DFT results

- α-cristobalite SiO2(101) with 4.9 single silanols per nm², O atom (in C10H18HfNO; bonded to C and Hf; accepting an H bond from O) of the adsorbed product of the step O-Hf(C5H5)(NMe2)2* + iPrOH → O-Hf(C5H5)(NMe2)(OiPr)* + HNMe2 (earlier: HfCp(NMe2)3 binds at O-H and loses NMe2 as HNMe2), coverage 0.61 per nm²: PBEsol ΔSCF on r2SCAN+rVV10 geometries (remark: its lab check passed, but had no case like this; the product may have lower forms) O 1s binding energy (referenced to the vacuum level of the adsorbate-free surface, calibrated to one measured line) 537.00 eV, O 1s core-level shift with respect to the substrate line -0.94 eV